Calculated properties

crystal, symmetry, functional, remark, result
wurtzite GaAs, P6_3mc, r²SCAN+SOC, "The undoped crystal's own electrons and holes change the coefficient by 10 μV/K or more up to 10¹⁸ per cm³ at 900 K, and the second set's often at heavier doping and lower temperature too. Those values hang on the gap, and on giving electrons and holes the same relaxation time. r2SCAN usually makes a gap too narrow. HSE06 gives these bands a gap of 1.23 eV", "intrinsic a-axis conductivity normalised by the relaxation time τ at 600 K 0.00062 ×10¹⁸ per Ω m s; intrinsic a-axis conductivity normalised by the relaxation time τ at 900 K 0.022 ×10¹⁸ per Ω m s; conductivity-to-relaxation-time ratio (undoped, c direction, 600 K) 0.00050 ×10¹⁸ per Ω m s; conductivity-to-relaxation-time ratio (undoped, c direction, 900 K) 0.016 ×10¹⁸ per Ω m s"
GeP2S6, R3, HSE06+SOC, -, "intrinsic a-axis conductivity normalised by the relaxation time τ at 900 K 0.00025 ×10¹⁸ per Ω m s; conductivity-to-relaxation-time ratio (undoped, c direction, 900 K) 0.00011 ×10¹⁸ per Ω m s"
MgGeSe2, P-3m1, HSE06+SOC, -, "intrinsic a-axis conductivity normalised by the relaxation time τ at 900 K 0.0027 ×10¹⁸ per Ω m s; conductivity-to-relaxation-time ratio (undoped, c direction, 900 K) 0.0024 ×10¹⁸ per Ω m s"
TaO2, Pbca, r²SCAN+SOC, "The undoped crystal's own electrons and holes change the coefficient by 10 μV/K or more up to 10²¹ per cm³ at 300 K, up to 10²¹ at 600 K and up to 10²¹ at 900 K, and the second set's often at heavier doping and lower temperature too. Those values, of which some even have their sign reversed, hang on the overlap, and on giving electrons and holes the same relaxation time. r2SCAN can close a real gap. HSE06 gives these bands a gap of 0.45 eV", electrical conductivity per relaxation time σ/τ of the undoped material at 300 K 3.8 ×10¹⁸ per Ω m s; electrical conductivity per relaxation time σ/τ of the undoped material at 600 K 8.7 ×10¹⁸ per Ω m s; electrical conductivity per relaxation time σ/τ of the undoped material at 900 K 14 ×10¹⁸ per Ω m s
BiRhSe, P2_13, HSE06+SOC, -, electrical conductivity per relaxation time σ/τ of the undoped material at 300 K 0.00017 ×10¹⁸ per Ω m s; electrical conductivity per relaxation time σ/τ of the undoped material at 600 K 0.084 ×10¹⁸ per Ω m s; electrical conductivity per relaxation time σ/τ of the undoped material at 900 K 0.85 ×10¹⁸ per Ω m s
Ba2ZrTaS6, P2_1/c, r²SCAN+SOC, "The undoped crystal's own electrons and holes change the coefficient by 10 μV/K or more up to 10²¹ per cm³ at 300 K, up to 10²¹ at 600 K and up to 10²¹ at 900 K, and the second set's often at heavier doping and lower temperature too. Those values, of which some even have their sign reversed, hang on the overlap, and on giving electrons and holes the same relaxation time. r2SCAN can close a real gap. HSE06 gives these bands no gap", "σ/τ (no doping, third principal direction, T = 300 K) 190 ×10¹⁸ per Ω m s; σ/τ (no doping, third principal direction, T = 600 K) 190 ×10¹⁸ per Ω m s; σ/τ (no doping, third principal direction, T = 900 K) 190 ×10¹⁸ per Ω m s"
YAgSi, P-62m, r²SCAN+SOC, "The undoped crystal's own electrons and holes change the coefficient by 10 μV/K or more up to 10²⁰ per cm³ at 300 K, up to 10²¹ at 600 K and up to 10²¹ at 900 K, and the second set's often at heavier doping and lower temperature too. Those values, of which some even have their sign reversed, hang on the overlap, and on giving electrons and holes the same relaxation time. r2SCAN can close a real gap. HSE06 gives these bands no gap", electrical conductivity per relaxation time σ/τ of the undoped material at 300 K 34 ×10¹⁸ per Ω m s; electrical conductivity per relaxation time σ/τ of the undoped material at 600 K 39 ×10¹⁸ per Ω m s; electrical conductivity per relaxation time σ/τ of the undoped material at 900 K 44 ×10¹⁸ per Ω m s
SrCu2SiSe4, I222, HSE06+SOC, -, "intrinsic a-axis conductivity normalised by the relaxation time τ at 600 K 7e-06 ×10¹⁸ per Ω m s; intrinsic a-axis conductivity normalised by the relaxation time τ at 900 K 0.00090 ×10¹⁸ per Ω m s; b-axis electrical conductivity per relaxation time σ/τ of the undoped material at 600 K 8.9e-06 ×10¹⁸ per Ω m s; b-axis electrical conductivity per relaxation time σ/τ of the undoped material at 900 K 0.0011 ×10¹⁸ per Ω m s; conductivity-to-relaxation-time ratio (undoped, c direction, 600 K) 8.2e-06 ×10¹⁸ per Ω m s; conductivity-to-relaxation-time ratio (undoped, c direction, 900 K) 0.0010 ×10¹⁸ per Ω m s"
Cu2InGaS4, I-4, HSE06+SOC, -, electrical conductivity per relaxation time σ/τ of the undoped material at 900 K 0.00024 ×10¹⁸ per Ω m s
Ba2TiSe3S, Immm, r²SCAN+SOC, "The undoped crystal's own electrons and holes change the coefficient by 10 μV/K or more up to 10²⁰ per cm³ at 300 K, up to 10²⁰ at 600 K and up to 10²¹ at 900 K, and the second set's often at heavier doping and lower temperature too. Those values, of which some even have their sign reversed, hang on the gap, and on giving electrons and holes the same relaxation time. r2SCAN usually makes a gap too narrow. HSE06 gives these bands a gap of 0.36 eV", intrinsic a-axis conductivity normalised by the relaxation time τ at 300 K 4.3 ×10¹⁸ per Ω m s; intrinsic a-axis conductivity normalised by the relaxation time τ at 600 K 10 ×10¹⁸ per Ω m s; intrinsic a-axis conductivity normalised by the relaxation time τ at 900 K 16 ×10¹⁸ per Ω m s; b-axis electrical conductivity per relaxation time σ/τ of the undoped material at 300 K 3.4 ×10¹⁸ per Ω m s; b-axis electrical conductivity per relaxation time σ/τ of the undoped material at 600 K 8.3 ×10¹⁸ per Ω m s; b-axis electrical conductivity per relaxation time σ/τ of the undoped material at 900 K 14 ×10¹⁸ per Ω m s
KLi2As, Pmmn, r²SCAN+SOC, -, electrical conductivity per relaxation time σ/τ of the undoped material at 600 K 4.7e-05 ×10¹⁸ per Ω m s; electrical conductivity per relaxation time σ/τ of the undoped material at 900 K 0.0039 ×10¹⁸ per Ω m s
Cd5TeS4, R3m, r²SCAN+SOC, "The undoped crystal's own electrons and holes change the coefficient by 10 μV/K or more up to 10¹⁹ per cm³ at 300 K, up to 10¹⁹ at 600 K and up to 10²⁰ at 900 K, and the second set's often at heavier doping and lower temperature too. Those values, of which some even have their sign reversed, hang on the gap, and on giving electrons and holes the same relaxation time. r2SCAN can close a real gap. HSE06 gives these bands a gap of 0.31 eV", electrical conductivity per relaxation time σ/τ of the undoped material at 300 K 0.64 ×10¹⁸ per Ω m s; electrical conductivity per relaxation time σ/τ of the undoped material at 600 K 1.6 ×10¹⁸ per Ω m s; electrical conductivity per relaxation time σ/τ of the undoped material at 900 K 2.7 ×10¹⁸ per Ω m s
MgCdTe2, P3m1, r²SCAN+SOC, -, "intrinsic a-axis conductivity normalised by the relaxation time τ at 900 K 0.00017 ×10¹⁸ per Ω m s; conductivity-to-relaxation-time ratio (undoped, c direction, 900 K) 0.00012 ×10¹⁸ per Ω m s"
ZnAs2, P21/c, r²SCAN+SOC, "The undoped crystal's own electrons and holes change the coefficient by 10 μV/K or more up to 10¹⁸ per cm³ at 600 K and up to 10¹⁹ at 900 K, and the second set's often at heavier doping and lower temperature too. Those values hang on the gap, and on giving electrons and holes the same relaxation time. r2SCAN usually makes a gap too narrow. HSE06 gives these bands a gap of 0.91 eV", undoped electrical conductivity over relaxation time along the best-conducting direction at 300 K 0.00016 ×10¹⁸ per Ω m s; undoped electrical conductivity over relaxation time along the best-conducting direction at 600 K 0.062 ×10¹⁸ per Ω m s; undoped electrical conductivity over relaxation time along the best-conducting direction at 900 K 0.62 ×10¹⁸ per Ω m s; second-largest eigenvalue of the σ/τ tensor at zero doping and 300 K 5.5e-05 ×10¹⁸ per Ω m s; second-largest eigenvalue of the σ/τ tensor at zero doping and 600 K 0.019 ×10¹⁸ per Ω m s; second-largest eigenvalue of the σ/τ tensor at zero doping and 900 K 0.16 ×10¹⁸ per Ω m s
BaAg2Se2, P-3m1, HSE06+SOC, -, "intrinsic a-axis conductivity normalised by the relaxation time τ at 900 K 0.00036 ×10¹⁸ per Ω m s; conductivity-to-relaxation-time ratio (undoped, c direction, 900 K) 0.00033 ×10¹⁸ per Ω m s"
LaTe2, Pma2, r²SCAN+SOC, "The undoped crystal's own electrons and holes change the coefficient by 10 μV/K or more up to 10²⁰ per cm³ at 300 K, up to 10²⁰ at 600 K and up to 10²⁰ at 900 K, and the second set's often at heavier doping and lower temperature too. Those values hang on the overlap, and on giving electrons and holes the same relaxation time. r2SCAN can close a real gap. HSE06 gives these bands no gap", intrinsic a-axis conductivity normalised by the relaxation time τ at 300 K 41 ×10¹⁸ per Ω m s; intrinsic a-axis conductivity normalised by the relaxation time τ at 600 K 66 ×10¹⁸ per Ω m s; intrinsic a-axis conductivity normalised by the relaxation time τ at 900 K 89 ×10¹⁸ per Ω m s; b-axis electrical conductivity per relaxation time σ/τ of the undoped material at 300 K 23 ×10¹⁸ per Ω m s; b-axis electrical conductivity per relaxation time σ/τ of the undoped material at 600 K 41 ×10¹⁸ per Ω m s; b-axis electrical conductivity per relaxation time σ/τ of the undoped material at 900 K 59 ×10¹⁸ per Ω m s